Crystal, Space group, Case, Method, Remark, Result
Mg₂LaPd, No. 63, "(1 1 0) face, thickness t = 11.9 Å", GGA-PBEsol, -, density of states within about 0.2 eV of the Fermi energy 0.771 states/eV per atom
NdCoAsO, No. 129, "(1 0 1) face, thickness t = 3.5 Å", GGA-PBEsol, -, density of states within about 0.2 eV of the Fermi energy 1.287 states/eV per atom; maximum spin magnetic moment on a single atom 2.971 μ_B
C54 TiSi2, Fddd, "Sb substituting for Ti, 1 in 12", HSE, -, density of states within about 0.4 eV of the Fermi energy 0.295 states/eV per atom
Hf₃PAs, No. 63, -, HISS, -, density of states within about 0.4 eV of the Fermi energy 0.309 states/eV per atom
In₂AlSb₃, No. 59, "(1 0 0) face, thickness t = 12.5 Å", DFT-LDA, doubtful: it includes the strain energy of another functional's geometry, surface energy γ 0.55 J/m^2
La2Ni2GeSi, P4mm, "In substituting for Si, 1 in 4", HSE, -, substitution energy 0.82 eV
Zr2TiSe3Te3, P3m1, "P substituting for Se (site 3 of 3), 1 in 12", HSE06+D3(BJ), -, density of states within about 0.4 eV of the Fermi energy 0.157 states/eV per atom
ScZr₂Rh₄Zn, No. 166, -, PET-MAD-S 1.6 (machine-learned potential), -, lowest optical phonon frequency at Γ (imaginary shown as negative) 71.98 1/cm